{"compound": "AlN", "system": "complex formed by a Zr-for-Al substitution and a Zr-for-Al substitution (Zr_Al–Zr_Al), charge -2, atom: Zr with 5 N at 2.14 to 2.73 Å and 1 Zr at 2.74 Å, part of the defect", "method": "r2SCAN ΔSCF", "remark": "such values missed their lab check, which had only other elements; less sure, as charge may have moved towards the hole", "ΔEB(Zr 3d) relative to Zr_Al (q = +1) [eV]": -4.64, "core-hole screening contribution to the Zr 3d binding-energy shift with respect to substitutional Zr_Al with charge +1 [eV]": -0.86}
{"compound": "α-cristobalite SiO2(101) with 4.9 single silanols per nm²", "system": "gain peak (mostly the O-H stretch of hydrogen-bonded OH bonded to Si) in the infrared difference spectrum (after less before, reacting groups only, field normal to the surface, 20 cm-1 line width) of the step O-H* + SiMe3(NC4H8) → O-SiMe2(NC4H8)* + CH4, 1.6 nm² cell", "method": "r2SCAN+rVV10", "remark": "not checked against measurements; the product may have lower forms", "IR intensity increase ΔI per cell, as one line of the same peak height [km/mol]": 1200}